Calculated properties

Gd$_{3}$Co$_{2}$Ge$_{4}$ (C2/m, #12), (010) slab, outermost layer Gd$_{3}$Co$_{2}$Ge$_{4}$, subsurface Gd$_{3}$Co$_{2}$Ge$_{4}$ by r2SCAN meta-GGA → tensile surface stress averaged over directions 1.2 N/m
ScF$_{3}$ (Pm$\bar{3}$m, #221), Li interstitial, Δμ at the growth limit of lowest defect ΔH$_{f}$ by r²SCAN with HSE06 band edges (remark: further charges may be stable) → formation energy with Fermi level at valence band top (charge +1) -6.66 eV, formation energy with Fermi level at valence band top (charge 0) 0.14 eV
M'-type LuTaO$_{4}$, N atom occupying an O lattice site, 4g (0.27, 0.43, -0.0), in the defect's most favourable growth limit by r²SCAN with HSE06 band edges (remark: further charges may be stable) → formation energy with Fermi level at valence band top (charge +3) -2.81 eV, formation energy with Fermi level at valence band top (charge +2) -1.25 eV, formation energy with Fermi level at valence band top (charge +1) 0.63 eV, formation energy with Fermi level at valence band top (charge 0) 2.39 eV, formation energy with Fermi level at valence band top (charge -1) 4.29 eV
two-layer pseudowollastonite (CaSiO3) (C2/c), (110) surface, ending in half a plane of CaO2 over O, CaSiO, O, O, CaSi and 2 O, from the bulk band edges by HSE06 hybrid DFT → electron affinity 0.78 eV
Nb3SBr7 (P3m1), S vacancy by r²SCAN+rVV10 with HSE06 band edges → zero phonon line (electron capture at charge +1) 1.12 eV, relaxation energy (electron capture at charge +1) 0.23 eV, mean phonon energy (electron capture at charge +1) 27 meV, lower bound on the Huang Rhys factor (electron capture at charge +1) 8.4, classical barrier to nonradiative capture (electron capture at charge +1) 0.86 eV, emission peak if radiative (electron capture at charge +1) 0.89 eV
SiO$_{2}$, diffusion of interstitial Na, α-quartz, singly positive by RPA+ on HSE06's orbitals (remark: this method missed its lab check) → migration barrier (along [0 0 1]) 0.12 eV
CaNiP2O7 (P-1), (100) surface, ending in O over O by r²SCAN+U → surface energy 0.58 J/m2
corundum-type Mg$_{4}$Ta$_{2}$O$_{9}$ (P$\bar{3}$c1, #165), vacant O site, 6f site at (0.29, 0, 0.25) by r²SCAN with HSE06 band edges (remark: further charges may be stable) → transition level above valence band (+2/+1) 3.31 eV, transition level below conduction band (+2/+1) 2.65 eV, transition level above valence band (+1/0) 3.91 eV, transition level below conduction band (+1/0) 2.04 eV
Y2.5Er2.5Si3 (P63/mcm), random alloy by r2SCAN meta-GGA → volume 24.1 Å³/atom
PbZrF$_{6}$ (Cmme, #67), (110) slab, outermost layer 2 F, subsurface F, from the bulk band edges by r2SCAN meta-GGA → electron affinity 3.00 eV
2H-SnS$_{2}$ (P$\bar{3}$m1, #164), Al atom occupying a Sn lattice site by DD-RSH-CAM → transition level above valence band (+1/-1) 1.08 eV, transition level below conduction band (+1/-1) 1.72 eV
HfZrO$_{4}$ (Cmmm, #65), F atom occupying an O lattice site, Wyckoff position 4g (0.3, 0, 0) by r²SCAN with HSE06 band edges (remark: further charges may be stable) → unpaired electrons (charge +1) 0.00, unpaired electrons (charge 0) 1